Simulation summary

Crystal  Case  Theory  Remark  Result
(111) face of TiN with a full O adlayer, one-third H-capped, occupying the positions of the missing next N layer  surface O atom (bonded to 3 Ti, and to In of the adsorbate; level with the adsorbate-free surface's top heavy atom; one of 2 alike) beside the adsorbed product of the step O-H* + InMe3 → O-InMe2* + CH4, coverage 1.08 × 10¹⁴ cm⁻²  RPBE ΔSCF on r²SCAN+rVV10 geometries  its lab check passed, but had no case like this; an idealized termination; the product may have lower forms  O 1s BE (vs. EF, one-point calibration to experiment) 530.43 eV
GaN  N self-interstitial next to a N self-interstitial, charge +1, C1 symmetry, local vibrational mode: the 2nd highest of 7, shared by the defect's N and N  PBEsol at r²SCAN's lattice  -  harmonic wavenumber 1202 cm-1